Simulation summary

When sudburyite (palladium antimonide) ((0001) plane strained biaxially by +3%) is calculated with PBE+rVV10L, the density of states within about 0.2 eV of the Fermi level is 0.533 states/eV per atom, the mean Fermi velocity is 7.277 10⁵ m/s, the energy relative to the unstrained cell is 17.95 meV/atom and the mean in-plane stress, positive in tension is 4.414 GPa. When hcp Re (P63/mmc) is calculated with vdW-DF-C09 (remark: doubtful), the mean Fermi velocity is 5.238 10⁵ m/s. We ran DFT (LDA) on Cs3KH4 (Pm-3m) (remark: doubtful: the cell and its end members may not have kept one structure) and found that its energy of mixing from KH and CsH in the Fm-3m structure is 29.08 meV/atom. We ran optB86b-vdW on tetragonal NaZnSb (sodium zinc antimonide) (P4/nmm) and found that its density of states within about 0.2 eV of the Fermi level is 0.116 states/eV per atom.